the study of doping limits (r2SCAN, against HSE06's band edges) gives In2SnO5 in Cmc21 a p-type doping limit above the VBM of 1.96 eV and an n-type doping limit below the conduction band minimum of -0.87 eV.
DFT (r2SCAN) gives Nb5Re in Cmmm a B0 of 203 GPa.
DFT (r2SCAN) predicts that Ruddlesden-Popper Eu₃Ti₂O₇ (remark: the magnetic order is undecided) has a maximum local moment m_max of 6.72 μB, a saturation magnetisation μ_0M_s of 1.60 T, a magnitude of the spin polarization at the Fermi level of 85 % and a ferromagnetic stabilization energy relative to the lowest competing magnetic order of 1 meV per magnetic atom.
DFT (r2SCAN) predicts that TiTaSbO₆ in Pna2₁ has a cell volume per atom of 12.9 Å³/atom.
HSEsol gives Pb7MgAl16Te32 in I422 a ΔHf of -0.53 eV/atom.
r2SCAN+rVV10 gives the neutral Vac_Al defect in ordered Ga₀.₅Al₀.₅N in Pna2₁ a total magnetic moment change ΔM upon vacancy formation of 3 μB.
hybrid DFT (HSE06) gives Ti3SnO8 in Cmmm a ΔHf of -2.78 eV/atom.
r2SCAN+rVV10 predicts that LaRuGa₂ in Cmcm has a net spin moment of 0.00 μB per atom.
r2SCAN+rVV10 predicts that a (101) slab of NiOsSb₄ in P2/m has a surface energy of 1.06 J m-2.
DFT (r2SCAN) gives YPt₂Al in P6₃/mmc a ΔHf of -1.26 eV/atom.
r2SCAN+rVV10 predicts that Ac₄InTe₃ in Pm3̄m has a mass density of 7.71 g/cc, a formation energy with respect to competing phases of -6 meV/atom, an E_coh per atom of 4.70 eV/atom and a N(EF) of 0.27 per eV per atom.
r2SCAN+rVV10 gives Li₂ReBr₆ in C2/m a modulus of rigidity of 10 GPa and an elastic modulus (E) of 26 GPa.
HSE06 with spin-orbit coupling where it matters, averaged at 300 K, over all directions gives Cu₂ZnSiTe₂S₂ in C2 an average hole effective mass (HSE06) of 0.63 m₀.
DFT (r2SCAN) gives rhombohedral GeTe a mass density of 5.95 g/cc, a formation energy with respect to competing phases of 35 meV/atom and an E_coh per atom of 3.10 eV/atom. In experiments on it, the density is 6.2 g/cm³ and the cohesive energy is 589 kJ/mol, or 3.05 eV per atom (heats of formation).
hybrid DFT (HSE06) predicts that Mg₄Ti₅MoO₁₆ in P1 has a calculated Eg of 2.21 eV.
r2SCAN+rVV10 gives GdRhTe in F-43m a B0 of 108 GPa.
r2SCAN+rVV10 predicts that the (012) surface of LaSbO4 in P21/c has a surface energy of 1.24 J m-2.
DFT (r2SCAN) gives Sc₇Pt₂S₂ in Imm2 a modulus of rigidity of 43 GPa and an elastic modulus (E) of 112 GPa.
r2SCAN+U ΔSCF, scaled to measurement gives RaLaAlO₄ in P2₁2₁2₁ an estimated E_abs (Ce³⁺, lowest 4f→5d) of 3.28 eV.
the Wannier-Mott model (on r2SCAN's masses and permittivity) predicts that Zr2N2S in P63/mmc (remark: by the Wannier-Mott model) has a calculated exciton binding energy Eb accounted for in the optical band gap of 0.06 eV.
DFT (r2SCAN) predicts that a (112̄0) slab of Mg₃MnNi₈ in R3m has a work function φ of 4.14 eV.
DFT (r2SCAN) predicts that a (100) slab of ordered BaZr₀.₁₂₅Ti₀.₈₇₅O₃ in I4mm has a NH₃ adsorption energy at a metal or metalloid cation site of -1.04 eV.
DFT (PBEsol) predicts that CeIr₂ in Fd3̄m has a B0 of 218 GPa.
r2SCANh predicts that ordered Cd₀.₁₂₅Zn₁.₈₇₅SiO₄ in P1 has a calculated Eg of 4.24 eV.
r2SCAN+rVV10 predicts that Sr₃Ge₂Se₇ in P2₁/c has a ΔHf of -1.36 eV/atom.
r2SCAN+rVV10 gives ScHfSb in I4/mmm a B0 of 96 GPa.
r2SCAN+rVV10 predicts that cation-ordered wurtzite Zn₃WN₄ has a calculated minimum direct energy gap of 3.19 eV.
DFT (r2SCAN) predicts that Sm₃Si₆N₁₁ in P4bm has a modulus of rigidity of 107 GPa and an elastic modulus (E) of 262 GPa.
r2SCAN+rVV10 predicts that LuScO₃ in Ibca has a calculated Eg of 4.32 eV.
DFT (r2SCAN) predicts that a (011) slab of Ba₂MgCu₂ in Immm has a r2SCAN energy change on adsorption of CO₂ without dissociation of -2.68 eV.
r2SCAN, against HSE06's band edges gives Zn on Al's site in AlN in Fm-3m an acceptor CTL w.r.t. VBM of 0.57 eV and a distance of the deepest charge transition level from the closer band edge of 0.57 eV.
DFT (r2SCAN) gives Gd2Ni7 in R-3m a maximum local moment m_max of 7.12 μB, a saturation magnetisation μ_0M_s of 1.16 T, a magnitude of the spin polarization at the Fermi level of 51 % and a ferromagnetic stabilization energy relative to the lowest competing magnetic order of -30 meV per magnetic atom. Experimentally, Gd2Ni7 (phase not stated) has a saturation moment per atom of 1.406 μB (probably not fully saturated).